Calculations on K impurity in tungsten (Pm-3n) with RPBE on r²SCAN geometries (remark: the same calculation in r2SCAN missed its lab check on differences between solutes) yield an equilibrium activation energy for diffusion by the vacancy mechanism, relative to its most stable site of 5.02 eV. With r2SCAN, we obtain for V impurity in rhenium (P63/mmc) (remark: this method missed its lab check on differences between solutes) an equilibrium activation energy for diffusion by the vacancy mechanism, relative to its most stable site of 4.58 eV. Calculations on Mg impurity in osmium (P63/mmc) with RPBE on r²SCAN geometries (remark: the same calculation in r2SCAN missed its lab check on differences between solutes) yield an equilibrium activation energy for diffusion by the vacancy mechanism, relative to its most stable site of 5.68 eV. Calculations on Ca impurity in tantalum (Im-3m) with r2SCAN (remark: this method missed its lab check on differences between solutes; may not be converged with the cell's size; this route is in doubt) yield an equilibrium activation energy for diffusion by the vacancy mechanism, relative to its most stable site of 3.09 eV. With RPBE on r²SCAN geometries, we obtain for Rh impurity in gold (Fm-3m) (remark: the same calculation in r2SCAN missed its lab check on differences between solutes) an equilibrium activation energy for diffusion by the vacancy mechanism, relative to its most stable site of 1.57 eV. With r2SCAN, we obtain for dissolved K in Mo (Im-3m) (remark: this method missed its lab check on differences between solutes) an equilibrium activation energy for diffusion by the vacancy mechanism, relative to its most stable site of 3.91 eV. With optB86b-vdW on r²SCAN geometries, we obtain for Na impurity in silver (Fm-3m) (remark: the same calculation in r2SCAN missed its lab check on differences between solutes) an equilibrium activation energy for diffusion by the vacancy mechanism, relative to its most stable site of 1.47 eV. With optB86b-vdW on r²SCAN geometries, we obtain for dissolved Fe in Zr (P63/mmc) (remark: the same calculation in r2SCAN missed its lab check on differences between solutes) an equilibrium activation energy for diffusion by the vacancy mechanism, relative to its most stable site of 2.96 eV. Calculations on Zr impurity in hafnium (P63/mmc) with r2SCAN (remark: this method missed its lab check on differences between solutes) yield an equilibrium activation energy for diffusion by the vacancy mechanism, relative to its most stable site of 3.55 eV. With PBEsol on r²SCAN geometries, we obtain for Ir impurity in titanium (P63/mmc) (remark: the same calculation in r2SCAN missed its lab check on differences between solutes; this route is in doubt) an equilibrium activation energy for diffusion by the vacancy mechanism, relative to its most stable site of 2.85 eV. With PBEsol on r²SCAN geometries, we obtain for dissolved Cd in Rh (Fm-3m) (remark: the same calculation in r2SCAN missed its lab check on differences between solutes) an equilibrium activation energy for diffusion by the vacancy mechanism, relative to its most stable site of 3.91 eV.